Task: estimate the r2SCAN meta-GGA result for Ca$_{2}$LuO$_{6}$Ta (Pc).
Answer: magnetic moment 0.0 Bohr magnetons per atom

Q: What does DFT (PBEsol) give for Pd5Be4Se (I4/mmm)?
A: The ΔE$_{f}$ is -0.5 eV per atom.

Task: estimate the r2SCAN meta-GGA result for FeSiY (001) (P4/nmm).
Answer: E$_{surf}$ 0.8 J m⁻²

Task: estimate the HSE06 hybrid DFT result for Na2Si2O5 (I4cm).
Answer: theoretical minimum vertical gap between the valence and conduction bands 5.59 eV

Q: What does HSE06 hybrid DFT give for MgGaS2Cl (P-3m1)?
A: The theoretical VBM–CBM gap is 2.7 eV.

Task: estimate the r2SCAN+rVV10 result for Al$_{2}$BeN$_{4}$Si (I$\bar{4}$2m).
Answer: elongation ratio of the Wulff shape 1.02, equilibrium morphology flatness 1, area fraction of the dominant facet family in the Wulff shape 64 %, weighted surface energy of the Wulff shape 2.81 J m⁻², formation energy E$_{f}$ of 5 nm NPs -1.301 eV per atom and sphericity Ψ of the equilibrium particle shape 0.91

Task: estimate the r2SCAN+rVV10 result for tI32-BaGe$_{3}$.
Answer: magnetic moment 0.0 Bohr magnetons per atom

Q: What does HSE06 hybrid DFT give for Ca$_{3}$O$_{8}$Ta$_{2}$ (I4$_{1}$/a)?
A: The theoretical VBM–CBM gap is 5.9 eV.

Q: What does DFT-LDA give for GaNi$_{16}$Si$_{31}$ (I$\bar{4}$3m)?
A: The bulk modulus B is 166 GPa.

Task: estimate the r2SCAN meta-GGA result for CaMg$_{3}$Se$_{4}$ (P$\bar{3}$m1).
Answer: magnetic moment 0.0 Bohr magnetons per atom

Task: estimate the HSE06 hybrid DFT result for Ba2SrTi2O7 (I4/mmm).
Answer: theoretical VBM–CBM gap 3.5 eV

Q: What does r2SCAN meta-GGA give for Au$_{4}$Pd$_{4}$PtTa (Cmmm)?
A: The modulus of rigidity is 48 GPa and the Young's modulus (Y) is 133 GPa.